Task: estimate the r²SCAN+rVV10 result for the ZrN(100)/CaO(100) interface (remark: this method failed a lab check: work of separation).
Answer: work of separation (WoS) 2.55 J m⁻²

Q: What does r²SCAN+rVV10 give for a bilayer with ZrNI on top of MoxW1−xSe2 (x = 0.25)?
A: The interface binding energy is 16.2 meV/Å^2, the interlayer spacing is 3.69 Å and the interface dipole is -0.0739 eV.

Q: What does r²SCAN+rVV10 give for Ti(0001) on NaCl(001) (rock salt structure)?
A: The interfacial separation is 1.97 Å.

Q: What does r²SCAN+rVV10 give for the LaZn(110)/HoAuSn(110) interface?
A: The shortest film–substrate distance is 2.60 Å and the interface dipole is -0.888 eV.

Q: What does r²SCAN+rVV10 with HSE06 band edges give for a film of Cu3Au(111) on thortveitite-type Y2Si2O7(111)?
A: The E_c − E_F at the interface is 2.55 eV.

Q: What does r²SCAN+rVV10 with HSE06 band edges give for a film of BaCu2S2(001) on CaHCl(001)?
A: The E_v(BaCu2S2) - E_v(CaHCl) is 3.62 eV and the E_c(BaCu2S2) - E_c(CaHCl) is 0.730 eV.

Q: What does r²SCAN+rVV10 give for tetragonal Sc5GaTe4 (I4/m)?
A: The magnetic moment is 0.0 μB/atom.

Task: estimate the r²SCAN+rVV10 with HSE06 band edges result for monolayer ZrS2 on VSe2 (remark: this method failed a lab check: a barrier's change between two contacts, against spectra).
Answer: E_c − E_F at the interface 0.340 eV and E_F − E_v at the interface 1.65 eV

Task: estimate the r²SCAN+rVV10 result for Fm-3m Pd(100) on Pmc21 InGaN2(010) [wurtzite (10-10)], fit 2.
Answer: shortest film–substrate distance 2.05 Å and interface dipole 0.417 eV

Q: What does r²SCAN+rVV10 with HSE06 band edges give for a bilayer with PtSSe on top of MoxW1−xS2 (x = 0.5) (remark: this method failed a lab check: barrier for holes)?
A: The E_v(Mo0.5W0.5S2) - E_v(PtSSe) is -0.0188 eV.

Task: estimate the r²SCAN+rVV10 result for the HfH2(101)/Ar(110) interface (remark: this method failed a lab check: work of separation).
Answer: work of separation (WoS) 0.139 J m⁻²

Q: What does r²SCAN+rVV10 give for the BaCO3(101)/Si(100) interface?
A: The work of separation (WoS) is 0.780 J m⁻², the shortest film–substrate distance is 1.82 Å and the interface dipole is -2.85 eV.

Q: What does r²SCAN+rVV10 with HSE06 band edges give for a film of BeO(10-10) on rhombohedral Ga2O3(10-11)?
A: The E_v(BeO) - E_v(Ga2O3) is 0.330 eV and the E_c(BeO) - E_c(Ga2O3) is 5.29 eV.

Q: What does r²SCAN+rVV10 give for Fm-3m Ag(100) on Pnma SrSnO3(010)?
A: The shortest film–substrate distance is 2.30 Å and the interface dipole is -0.0690 eV.

Q: What does dielectric-dependent PBE0 give for amorphous Al0.9Pr0.1O0.91N0.39 on GaN (remark: a learned potential made the glass; 4f levels left out)?
A: The computed gate dielectric bandgap is 5.08 eV.

Task: estimate the r²SCAN+rVV10 result for the PtSi(100)/Ba2ZrS4(001) interface, lattice match 2.
Answer: shortest film–substrate distance 2.16 Å and interface dipole 2.02 eV

Task: estimate the an estimate of the branch point (r²SCAN) result for wurtzite ZnSe (P63mc).
Answer: E_CNL − E_V 1.20 eV

Q: What does DFT (r2SCAN) give for tetragonal Ag2InGaTe4 (I-4)?
A: The B_0 is 44 GPa.

Q: What does r²SCAN+rVV10 give for I4/mcm Ta2Si(101) on Pca21 HfO2(110) (remark: this method failed a lab check: work of separation)?
A: The work of separation (WoS) is 2.25 J m⁻².

Q: What does r²SCAN+rVV10 with HSE06 band edges give for Pm-3m RbMnF3(110) on Fm-3m ZrO2(110)?
A: The E_v(RbMnF3) - E_v(ZrO2) is 0.902 eV and the E_c(RbMnF3) - E_c(ZrO2) is 1.39 eV.

Task: estimate the r²SCAN+rVV10 with HSE06 band edges result for HfH2(101) on an AgAlTe2(101) substrate, lattice match 2 (remark: this method failed a lab check: a barrier's change between two metals on one substrate).
Answer: E_c − E_F at the interface 0.757 eV and E_F − E_v at the interface 1.21 eV

Q: What does r²SCAN+rVV10 give for P-3m1 Pr2O2S(0001) on P-3m1 ZrS2(0001)?
A: The work of separation (WoS) is 0.394 J m⁻², the shortest film–substrate distance is 2.84 Å and the interface dipole is -0.400 eV.

Q: What does r²SCAN+rVV10 with HSE06 band edges give for a bilayer with MoTe2 on top of HfSe2 (remark: this method failed a lab check: barrier for holes)?
A: The E_v(HfSe2) - E_v(MoTe2) is -0.715 eV.

Task: estimate the r²SCAN+rVV10 result for the TaO2(100)/Mg4Nb2O9(0001) interface (remark: this method failed a lab check: work of separation).
Answer: work of separation (WoS) 0.691 J m⁻²

Task: estimate the r²SCAN+rVV10 with HSE06 band edges result for P213 FeSi(100) on F-43m CdTe(100), fit 2.
Answer: E_v(FeSi) - E_v(CdTe) -0.0352 eV and E_c(FeSi) - E_c(CdTe) 0.129 eV

Task: estimate the r²SCAN+rVV10 result for the BiOI(001)/SrTiO3(100) interface, lattice match 2.
Answer: work of separation (WoS) 0.318 J m⁻², shortest film–substrate distance 3.28 Å and interface dipole -0.151 eV

Q: What does r²SCAN+rVV10 with HSE06 band edges give for 1L InSe on a TaS2 electrode (remark: this method failed a lab check: a barrier's change between two contacts, against spectra)?
A: The E_c − E_F at the interface is 1.77 eV and the E_F − E_v at the interface is 0.637 eV.

Task: estimate the DFT (r2SCAN) result for Si(111) with a TiC overlayer.
Answer: interfacial energy 1.18 J m⁻²

Task: estimate the r²SCAN+rVV10 result for the TaB2(0001)/Ba3P2O8(0001) interface (remark: this method failed a lab check: work of separation).
Answer: work of separation (WoS) 0.466 J m⁻²

Q: What does DFT (r2SCAN) give for a tetragonal BaCu2O2(100) slab (I4_1/amd)?
A: The ionisation energy is 3.4 eV.

Q: What does r²SCAN+rVV10 with HSE06 band edges give for NiAl(110) on a cubic ZnS(110) substrate (remark: this method failed a lab check: a barrier's change between two metals on one substrate)?
A: The E_c − E_F at the interface is 1.21 eV and the E_F − E_v at the interface is 2.19 eV.

Task: estimate the r²SCAN+rVV10 result for the Cr(110)/ZnSe(110) interface.
Answer: shortest film–substrate distance 2.51 Å and interface dipole 1.29 eV